DFT results

CoAl2 (P2/m) | MACE-MPA-0 (machine-learned potential) | atomic volume 13 A^3/atom